crystal & symmetry & system & theory & average phonon broadening relative to mode frequency at 300 K from the BTE with a machine-learning force field [%] & wave-like tunneling fraction of κ$_L$ at 300 K from the Boltzmann transport equation with a machine learning potential [%] & four-phonon scattering fraction for heat-carrying phonons at 300 K (BTE, MLIP) [%] & κ-weighted median phonon MFP (MLIP, BTE, 300 K) [nm] \\
\hline
monoclinic ordered CdSnSb$_{1.5}$P$_{0.5}$ & C2 & temperature: 300 & Boltzmann equation in PET-MAD, on a structure that the potential relaxed and DFT didn't & 1.36 & 1.09 & 12.8 & 188.9 \\
monoclinic CuCrTeO$_6$ & P2$_1$ & temperature: 300 & Boltzmann equation in PET-OMat, on a structure that the potential relaxed and DFT didn't & 2.17 & 6.49 & 6.0 & 23.1 \\